DFT results

Within r2SCAN+rVV10, with independent particles, Sc₄SbTe₄ (C2/m) is found to have a film k at 193 nm of 1.70 and a film n at 193 nm of 1.77. TaNb₂Au (Cmmm) was studied in r2SCAN, with independent particles, where its film k at 193 nm equals 2.67, its film n at 193 nm equals 1.28 and its thickness for OD 3 at 193 nm equals 41 nm. Mg₅Pd₂Ga₅ (C2/m) was studied in r2SCAN, with independent particles, where its film k at 193 nm equals 1.77, its film n at 193 nm equals 0.67 and its thickness for OD 3 at 193 nm equals 66 nm. ZnGaSnSb3 (Imm2) was studied in r2SCAN+rVV10, with independent particles, where its film k at 193 nm equals 2.20 and its film n at 193 nm equals 0.89. Within r2SCAN, with independent particles, ordered Zr₀.₅Ti₀.₅N (R3̄m) is found to have a film k at 193 nm of 1.79, a film n at 193 nm of 2.42 and a thickness for OD 3 at 193 nm of 58 nm. Within r2SCAN, with independent particles, V₁₂AuGa₃ (Pmmm) is found to have a film k at 193 nm of 2.06 and a film n at 193 nm of 1.49. β-Ga₂O₃ (C2/m) was studied in r2SCAN with the gap of HSE06, with independent particles, where its film k at 193 nm equals 0.27 and its film n at 193 nm equals 2.10. Within r2SCAN, with independent particles, PbSi₃ (P4̄m2) is found to have a film k at 193 nm of 2.44, a film n at 193 nm of 0.82 and a thickness for OD 3 at 193 nm of 47 nm. cuprite Cu₂O was studied in r2SCAN with the gap of HSE06, with independent particles, where its film k at 193 nm equals 1.82 and its film n at 193 nm equals 1.25. Within r2SCAN, with independent particles, TbAgSb2 (P4/nmm) is found to have a film k at 193 nm of 2.11, a film n at 193 nm of 1.24 and a thickness for OD 3 at 193 nm of 52 nm. Ba₂Zn₂As₃ (C2/m) was studied in r2SCAN with the gap of HSE06, with independent particles, where its film k at 193 nm equals 2.10 and its film n at 193 nm equals 1.37. Within r2SCAN, with independent particles, Ba₃Ir (P6₃/mcm) is found to have a film k at 193 nm of 1.07, a film n at 193 nm of 0.88 and a thickness for OD 3 at 193 nm of 105 nm. Within r2SCAN with the gap of HSE06, with independent particles, CuAlTe₂ (I4̄2d) is found to have a film k at 193 nm of 2.60 and a film n at 193 nm of 2.12. Within r2SCAN, with independent particles, Fe₅Co₄Ge (C2/m) is found to have a film k at 193 nm of 1.66 and a film n at 193 nm of 1.58. ScPtIn (P6̄2m) was studied in r2SCAN, with independent particles, where its film k at 193 nm equals 2.03 and its film n at 193 nm equals 1.30. Within r2SCAN, with independent particles, La₅Cu₂Au₃Al₁₅ (I4mm) is found to have a film k at 193 nm of 2.09 and a film n at 193 nm of 0.88. CsHgTl (Pnma) was studied in r2SCAN, with independent particles, where its film k at 193 nm equals 0.99, its film n at 193 nm equals 0.84 and its thickness for OD 3 at 193 nm equals 114 nm. Within r2SCAN, with independent particles, Ho₆SbO₁₂ (R3̄) is found to have a film k at 193 nm of 0.28 and a film n at 193 nm of 2.43. Within r2SCAN, with independent particles, LiY₂Ti₂O₅S₂ (Immm) is found to have a film k at 193 nm of 1.97, a film n at 193 nm of 2.26 and a thickness for OD 3 at 193 nm of 53 nm. ScSbSe3 (R3m) was studied in r2SCAN+rVV10 with the gap of HSE06, with independent particles, where its film k at 193 nm equals 2.01 and its film n at 193 nm equals 1.12. Within r2SCAN, with independent particles, Ba₂Zn₂Ge₃ (C2/m) is found to have a film k at 193 nm of 1.82 and a film n at 193 nm of 0.92. La3ScIn4 (P4/mmm) was studied in r2SCAN, with independent particles, where its film k at 193 nm equals 2.15, its film n at 193 nm equals 0.88 and its thickness for OD 3 at 193 nm equals 53 nm. L10 MnAl was studied in r2SCAN, with independent particles, where its film k at 193 nm equals 2.27, its film n at 193 nm equals 1.64 and its thickness for OD 3 at 193 nm equals 47 nm. Within r2SCAN, with independent particles, Nd3MgO (Pm-3m) is found to have a film k at 193 nm of 1.50, a film n at 193 nm of 1.01 and a thickness for OD 3 at 193 nm of 75 nm.